Calculated properties

We ran r2SCAN on Pd2Sc (Pnma) and found that its cell volume per atom is 16.4 Å³ per atom.

When PtCdSbO6 (P-31c) is calculated with r2SCAN, the cell volume per atom is 12.6 Å³ per atom.

When MgCaSrP2 (Cmc2_1) is calculated with r2SCAN+rVV10 shifted to the HSE06 gap, the zero-frequency electronic refractive index is 2.66, the optical dielectric constant is 7.09, the refractive index n (λ = 589 nm) is 3.02, the Δn(λ → ∞) is 0.015, the birefringence at a wavelength of 589 nm is 0.003 and the direct-transition absorption onset at α = 1 × 10⁴ cm⁻¹ is 2.27 eV.

When Al2CuSr2 (Immm) is calculated with r2SCAN, the ε_2^inter(3 eV) is 7.5 and the ε_2^inter(5 eV) is 4.0.

When Al3Ta5C (P6_3/mcm) is calculated with r2SCAN, the Fermi-level DOS projected onto Ta 5d orbitals (per eV per Ta atom) is 0.45, the Fermi-level DOS projected onto Al 3p orbitals (per eV per Al atom) is 0.066 and the Fermi-level DOS projected onto C 2p orbitals (per eV per C atom) is 0.13.

When AgSr2P (R-3m) is calculated with HSE06, the calculated minimum direct energy gap is 1.08 eV and the bandgap calculated with spin–orbit coupling (SOC) is 0.98 eV.

We ran r2SCAN on PtCoGe2 (P2_1/m) and found that its ε′(633 nm) is 7.9 and its imaginary part of the dielectric constant at a wavelength of 633 nm is 23.

When UMg2Tl3Se6 (C2/m) is calculated with r2SCAN+rVV10, the electron effective mass m_e* at 3° from a is 3.1 m0, the effective mass of electrons along the crystallographic b axis is 3.9 m0 and the electron m* at 3° relative to the a–b plane normal is 25 m0.

We ran r2SCAN+U on MnNa2GeO4 (Pc) and found that its effective mass of electrons along the crystallographic b axis is 0.41 m0, its electron m* (∥ a) is 0.42 m0 and its conduction-band effective mass normal to the (001) plane is 0.43 m0.

When Bi2Rh3As2 (P2_1/c) is calculated with r2SCAN, the Fermi-level DOS projected onto Rh 4d orbitals (per eV per Rh atom) is 0.69, the Fermi-level DOS projected onto Bi 6s orbitals (per eV per Bi atom) is 0.077, the Fermi-level DOS projected onto Bi 6p orbitals (per eV per Bi atom) is 0.45, the Fermi-level DOS projected onto As 4s orbitals (per eV per As atom) is 0.060 and the Fermi-level DOS projected onto As 4p orbitals (per eV per As atom) is 0.44.

We ran r2SCAN+U on NiCu2O3 (Pmmn) and found that its ratio of bulk to shear moduli (K/G) is 2.08, its P-wave velocity V_P is 5.62 km/s, its v_t is 3.04 km/s, its Debye velocity is 3.40 km/s, its Debye temperature is 472 K and its minimum phonon thermal conductivity is 1.4 W/mK.

When Ba2PdCuP2 (P-6m2) is calculated with r2SCAN, the avg. Bader vol. (Ba) is 26.0 Å^3, the avg. Bader vol. (Pd) is 22.4 Å^3, the avg. Bader vol. (Cu) is 17.5 Å^3 and the avg. Bader vol. (P) is 25.8 Å^3.